{"formula": "AcOCl", "sg": "P4/nmm", "xc": "r2SCAN", "electronic part of the relative permittivity (ε_el)": 3.80}
{"formula": "Pd₅Sr", "sg": "P6/mmm", "xc": "phonons alone in r2SCAN, at 300 K", "r2SCAN electron mean free path at 300 K [nm]": 6.4}